1. Hf3MoAs6 in Pmc21: r2SCAN+rVV10 density 9.76 g/cm³, energy above competing phases 54 meV/atom, cohesive energy 5.21 eV/atom, states at Fermi level 0.14 per eV per atom
2. monoclinic SnGe7P16 in P2/m, monoclinic: r²SCAN shear modulus 15 GPa, Young's modulus 35 GPa
3. boron subarsenide (B6As): derived from diffusion Monte Carlo on cohesion (with LDA's fixed nodes) and from the RPA on formation and cohesion (on r2SCAN's orbitals) shortfall of the RPA's cohesive energy 0.39 eV per atom
4. Nb12VO12 in Im-3m: r²SCAN formation energy -2.06 eV/atom
5. orthorhombic MnFeCo2Al4 in Imm2, orthorhombic: r²SCAN gain of a spin spiral over the lowest collinear order 0.0 meV per magnetic atom, twist of the spin spiral 0 ° per nm, angle from collinear of the spiral's nearest spins that turn 0.00 °, share of a twist's cost that competing couplings take away 5 %
6. Fe7Al in C2/m: r²SCAN theoretical band gap 0.00 eV
7. triclinic GeVO4 in P-1, triclinic: r2SCAN+U shear modulus 129 GPa, Young's modulus 331 GPa
8. NiAs-type CrTe in P63/mmc: r2SCAN+rVV10 formation energy -0.36 eV/atom
9. Ti2VO5 in C2/c: r2SCAN+U gain of the lowest order found, collinear or not, over the try's own 0.0 meV per magnetic atom, gain of a non-collinear order with the crystal held 0.0 meV per magnetic atom, gain of a non-collinear order over the lowest collinear one 0.0 meV per magnetic atom, gain of a non-coplanar order over the lowest flat or collinear one 0.0 meV per magnetic atom, lead of the lowest order, collinear or not, over parallel spins 4 meV per magnetic atom, magnetisation with spins free to turn 0.00 T
10. monoclinic CoWO4(CO2) in Pc, monoclinic: r2SCAN+U+rVV10 formation energy -1.75 eV/atom
11. orthorhombic AlCrO4F in Pnnm, orthorhombic: r2SCAN+rVV10 magnetic moment 0.00 μB/atom
12. hexagonal TiCr2GaC2 in P6_3/mmc, hexagonal, double counting: fixed, bands: r2scan, kelvin: 600: r2SCAN+DMFT at 600 K with a fixed double counting, paramagnetic paramagnet's gap by DMFT 0.0 eV, paramagnet's largest lasting local moment along one axis by DMFT 0.81 μB, largest instantaneous local moment along one axis by DMFT 2.08 μB
13. tetragonal Ta4Pt5Ge5 in I-4, tetragonal, temperature: 900, doping: 20: a constant relaxation time in r2SCAN with spin-orbit coupling Seebeck coefficient with 10²⁰ electrons per cm³ at 900 K from the bands alone -272 μV/K, Seebeck coefficient with 10²⁰ holes per cm³ at 900 K from the bands alone 384 μV/K
14. orthorhombic Ni2FeSe3 in Pmmn, orthorhombic: r2SCAN+rVV10 volume 18.7 Å³/atom
15. monoclinic Ba5CuC2O2 in C2/m, monoclinic: r²SCAN density 4.50 g/cm³, energy above competing phases 66 meV/atom, cohesive energy 4.59 eV/atom, states at Fermi level 0.19 per eV per atom
16. triclinic Ba2CuZrN3 in P-1, triclinic: r²SCAN magnetic moment 0.00 μB/atom